First-principles data

1. bare α-quartz SiO$_2$(0001), dangling bonds closed as Si–O–Si bridges, etch step (*O)3SiF + HF(g) + H2O(g) → (*O)2SiF2 + *OH + H2O(g) (HF breaking the Si-O back bond, with H2O as the proton's relay; once the site has reacted with 1 HF), periodic slab with a lateral area of 1.44 nm²: HSE06-D3(BJ)//r²SCAN+rVV10 (remark: r2SCAN+rVV10 missed its lab check on barriers) E$_{act}$ (adsorbed reactants → TS) 0.69 eV, transition state energy E$_{TS}$ referenced to the free reactants -0.11 eV, activation energy of the reverse reaction starting from the adsorbed products 0.11 eV
2. Si(100)-(2×1):H with one H on each dimer atom, etch step F(g) → F (on its neighbour Si), with the surface's Si-Si parted (the first reaction of F• near the Si-Si back bond of (*Si)2(*SiH)SiF), lateral cell area of 1.18 nm²: r²SCAN+rVV10 (remark: this method missed its lab check on barriers; another bond may react more easily; no saddle was found; semilocal DFT tends to lower or remove radicals' barriers) forward activation energy, relative to the initial state (IS) 0.00 eV
3. Ge(001)-(2×1), bare except at the reaction site, reaction AsH* → As* + H* (decomposition of an adsorbed fragment; the group's H moves to a surface Ge atom that is two bonds from its site) bridging the two atoms of one dimer (Ge and Ge), 2.56 nm² slab cell: r²SCAN+rVV10 (remark: this method missed its lab check on barriers) activation energy barrier (E$_a$) 1.05 eV, E$_a$,rev 0.56 eV